Simulation summary

| crystal | case | method | remark | result |
|---|---|---|---|---|
| low-density amorphous structure of InGaZnO₄ at 5.24 grams per cubic centimetre | Zn atom (bonded to 4 O; 2.21 Å from the defect) at an O vacancy (charge +2; the missing O was bonded to 1 In and 2 Zn; nearest metals Zn at 2.2 Å, In at 2.4 Å, Zn at 3.0 Å, Ga at 3.1 Å and Ga at 3.2 Å) | DFT-r2SCAN | such values missed their lab check; a learned potential made the glass | nuclear quadrupole coupling constant C_Q of ⁶⁷Zn 30.7 MHz; η_Q 0.42 |
| amorphous In-Ga-O with In:Ga = 1:5 | Ga atom (bonded to 4 O; 2.90 Å from the defect) at interstitial H (charge -1; as a hydroxyl; nearest metals Ga at 2.4 Å, Ga at 2.7 Å, In at 2.7 Å, Ga at 2.9 Å and Ga at 3.6 Å) | HSE06 on r²SCAN geometries | such values missed their lab check; a learned potential made the glass; metals trap two of the electrons, and in HSE06 such forms are almost never as stable as charge +1; includes a lasting rearrangement of the glass | ⁷¹Ga C_Q 16.1 MHz |
| amorphous HfO2 between Ti3AlC(001) electrodes | O atom (bonded to 1 Al at 1.85 Å and 3 Hf at 2.04 to 2.76 Å; 1.8 Å into the amorphous HfO2 from the electrode's outer plane) in a stack | DFT-r2SCAN | one small model of the interface; the stack's own moments are left out | O Bader charge (ground state) -1.53 e; change in the atom's electron count on creating its core hole, for bands within about 1 eV of the Fermi level -0.02 |
| monoclinic (P21/c) ZrO2 | clamped to the polar phase's (101) plane at +2% biaxial strain, in its own lowest orientation | r²SCAN+rVV10 | - | Born effective charge Z* of Zr (average) 5.33 e; Born effective charge Z* of O (average) -2.67 e |
| amorphous SiO₂ with a surface Si-CH₃ density of 4.1 nm⁻² | surface O atom (bonded to Si, and to In of the adsorbate; 2.3 Å below the adsorbate-free surface's top heavy atom) beside reacted InMe3 (split into C2H6In (on O) and CH3 (on Si)), coverage 0.69 per nm² | r²SCAN+rVV10 | one small patch, and a learned potential made the glass; other products may be lower | O–Si bond length 1.59 Å; O–In bond length to the adsorbate 2.04 Å |
| aqueous conversion of [WO(O2)2(OH)2]²⁻ (distorted pentagonal bipyramidal, singlet, ligand bound by 4 O) to [WO2(O2)2]²⁻ (pentagonal pyramidal, singlet, ligand bound by 4 O) | balanced by liquid water; ligand, in any protonation state: peroxide | LC-ωPBE-D3(BJ)/SMD//B3LYP-D4 with no outer waters | not checked against measurements | ΔG°(25 °C) -8.6 kJ/mol |
| Al substituting for Sc at the coincidence interface of Al3Sc(111) with Si-terminated 3C-SiC(111) | one antisite atom per 1.16 nm², matched at 4:13 surface cells, rotated by 13.9°, SiC strained by 4.1% and 4.1% | DFT-r2SCAN | this method missed its lab check; an idealized interface, with no sites tried inside the SiC; the conductor would break within itself first; includes a transfer of charge that parted faces wouldn't have | Rice–Wang ΔW per antisite atom segregated to the SiC fracture surface (negative if embrittling) -0.02 eV; ΔW_sep per area (antisite on the SiC fracture surface) 0.00 J m-2 |
| c-[C(CHCH₂)CHCHCHCH]* + O* → c-[C(CHCH)CHCHCHCH]* + OH* on Co(0001) | - | harmonic transition-state theory on r²SCAN+rVV10//rev-vdW-DF2 | the same calculation in rev-vdW-DF2 missed its lab check on barriers | log₁₀(k_1/s⁻¹), forward step, per site with θ = 1 for each adsorbed reactant, T = 200 °C 5.3; log₁₀(k_1/s⁻¹), forward step, per site with θ = 1 for each adsorbed reactant, T = 300 °C 6.7; log₁₀(k_1/s⁻¹), forward step, per site with θ = 1 for each adsorbed reactant, T = 400 °C 7.7; log10(k_rev/s⁻¹) at 300 °C, per site at unit coverages 6.4 |